Computed values

GGA-PBEsol predicts that Pb₃CdSn₂Se₆ (space group Amm2, orthorhombic) has a calculated E_g of 0.00 eV.
r²SCAN gives Hf₄InGeN₂ (space group P6̄m2, hexagonal) (using the Hf₄InSnN₂ cell parameters) a calculated E_g of 0.00 eV.
HSE06 gives LaPdCu₂ (space group R3m, rhombohedral) a DOS within ~0.2 eV of E_F of 0.379 states/eV per atom and a ⟨v_F⟩ of 5.762 10⁵ m/s.
MS1 predicts that HfIr₂Ga (space group I4/mmm, tetragonal) has a formation energy of -0.83 eV atom⁻¹.
PET-OMAD-S (machine-learned potential) predicts that Pt₂ZnCu₅ (space group I4/mmm, tetragonal) has a bulk modulus K of 183 GPa.
PET-OMAD-S (machine-learned potential) predicts that Pb3ZnSSe3 (space group Amm2) has a bulk modulus K of 38 GPa.
GGA-PBEsol gives ZnCdGeSe₄ (space group I4̄, tetragonal) a wavenumber of the lowest-lying optical phonon at the Brillouin zone centre (negative if imaginary) of 59.42 cm-1, a ⟨ε_∞⟩ of 7.635 and an isotropically averaged refractive index n(λ → ∞) of 2.763.
GGA-PBEsol gives CoPtAl₂ (space group Pmc2₁, orthorhombic) an elastic-constant Debye temperature T_D of 340.4 K.
LDA predicts that Hf₂GaC (space group R3̄m, rhombohedral) (under uniaxial strain of +1.5% in the [112̄0] direction, other dimensions fixed) has a DOS within ~0.2 eV of E_F of 0.294 states/eV per atom and a ⟨v_F⟩ of 6.138 10⁵ m/s.
LDA predicts that ordered CdSnAs₀.₅Sb₁.₅ (space group C2, monoclinic) (remark: doubtful: it includes the strain energy of another functional's geometry) has a formation energy of 0.01 eV atom⁻¹.
rVV10 predicts that HfSn3SSe7 (space group P3m1) has a wavenumber of the lowest-lying optical phonon at the Brillouin zone centre (negative if imaginary) of 14.81 cm-1.
GGA-PBEsol predicts that SiSe₂ (space group I4̄2d, tetragonal) has an average κ_L at room temperature of 4.498 W/m-K, a lattice contribution to the thermal conductivity normal to the c axis at room temperature of 4.177 W/m-K, a lattice thermal conductivity parallel to c (300 K) of 5.140 W/m-K and a mean κ_lat of the monoisotopic crystal at room temperature of 4.674 W/m-K.
HSE06 predicts that ordered Zr₀.₇₅Ti₁.₂₅N (space group Imm2, orthorhombic) has a calculated E_g of 0.00 eV.
r²SCAN gives ordered CdSn₀.₅Ge₀.₅P₂ (space group I4̄, tetragonal) a directionally averaged hole effective mass (harmonic mean) of 0.186 m₀.
r2SCAN+rVV10 predicts that Cu₄Si (space group I4/m, tetragonal) has a formation energy of -0.06 eV atom⁻¹.
GGA-PBEsol gives TaNbCuNi (space group P4mm, tetragonal) a calculated E_g of 0.00 eV.